Crystal & Space group & Case & Theory & Remark & Result & expt. \\
\hline
BaMn3As3 & P63/m & (0001) surface, 6.1 Å film & PBEsol+DMFT & - & max. long-lived d moment (PM state) 2.501 μ_B; max. d-shell μ_inst 2.977 μ_B & - \\
Y₂AuZn intermetallic & Fm3̄m & (110) face, film 10.0 angstroms in thickness & r2SCAN meta-GGA & - & γ_surf 1.06 J/m2 & - \\
NaPoSe2 & I41/amd & neutral Se-on-Na antisite, 32-atom cell, from the pure elements & PET-MAD-S 1.6 (machine-learned potential) & - & formation energy E_f 3.45 eV & - \\
V4WSn & Cmmm & - & PET-MAD-S 1.6 (machine-learned potential) & - & G_Hill 73.21 GPa; Hill Young's modulus EH 194.9 GPa; frequency of the highest optical mode at Γ in the computed cell 304.8 cm^-1; V₅Sn–W₅Sn mixing energy (Cmmm endmembers as reference) 37.23 meV per atom; Voigt-Reuss-Hill Poisson ratio ν_VRH 0.331; longitudinal wave velocity of the polycrystalline aggregate 5.571 km s⁻¹ & - \\
scheelite-type LuVO₄ & - & - & r²SCAN+D3(BJ)-ATM & - & theoretical width of the largest electronic gap close to EF 2.938 eV; theoretical ε(lowest unoccupied) − ε(highest occupied) 2.938 eV & LuVO4 (I41/amd): band gap = 3.8 eV (single crystal) \\
ζ-V₄C₃ & - & - & BLYP & doubtful: it includes the strain energy of another functional's geometry & formation energy -0.57 eV atom⁻¹ & - \\
HfTiCu2Ge4 & P4mm & W substituting for Ti, 1 in 4 & DFT (PBEsol) & - & D(E) averaged from about 0.4 eV below to about 0.4 eV above EF 0.316 states/eV per atom & - \\
Ag4Zn5 & I4/mmm & (100) surface, 4.1 Å film & DFT-LDA & doubtful: it includes the strain energy of another functional's geometry & γ_surf 1.68 J/m2 & - \\